According to r²SCAN, the calcium lanthanum nickel silicide CaLaNi2Si4 [Amm2] (remark: metallic, and in good metals electrons carry most of the heat) has a bulk-to-shear modulus ratio of 1.65, a longitudinal elastic wave velocity (vl) of 6.30 km s⁻¹, a transverse acoustic velocity of 3.65 km s⁻¹, a mean acoustic wave velocity of 4.05 km s⁻¹, a θ_Debye of 465 K and a minimum phonon thermal conductivity of 1.1 W m⁻¹ K⁻¹. At the r²SCAN+rVV10 level, C16H16 [P-4n2] shows an incompressibility of 14 GPa. At the r²SCAN+rVV10 level, the lanthanum oxide LaO [P63/m] shows a main component Vzz of the EFG tensor at La of 24.6 ×10²¹ V/m², a La quadrupolar asymmetry parameter ηQ of 0.35, a modulus of the lanthanum nuclear quadrupole coupling e²Qq/h of 122 MHz, a La NQR frequency ν_NQR (highest line) of 25.9 MHz, a main component Vzz of the EFG tensor at O of 0.44 ×10²¹ V/m² and an O quadrupolar asymmetry parameter ηQ of 0.27. At the r²SCAN+rVV10 level, the zirconium tin chloride ZrSn2Cl8 [C2/m] shows a main component Vzz of the EFG tensor at Zr of -9.16 ×10²¹ V/m², a Zr quadrupolar asymmetry parameter ηQ of 0.27, a modulus of the zirconium nuclear quadrupole coupling e²Qq/h of 39.0 MHz, a Zr NQR frequency ν_NQR (highest line) of 11.5 MHz, a main component Vzz of the EFG tensor at Sn of -9.60 ×10²¹ V/m² and a Sn quadrupolar asymmetry parameter ηQ of 0.96. At the HSE06 level, NH4(HCl)4Cl [I41/a] shows a calculated minimum direct band gap of 7.08 eV and a calculated Eg^SOC of 6.95 eV. At the r²SCAN level, intermetallic TiNi6Al3 [P21/m] shows a formation energy from the elements of -0.5 eV atom⁻¹. At the r²SCAN level, NaCdSbS3 [C2/c] shows a shortest Sb–S distance of 2.45 Å, a shortest Cd–S distance of 2.57 Å and a shortest Na–S distance of 2.89 Å. At the r²SCAN level, intermetallic YIn2 [Imma] shows a DOS at the Fermi level of 0.58 per eV per atom.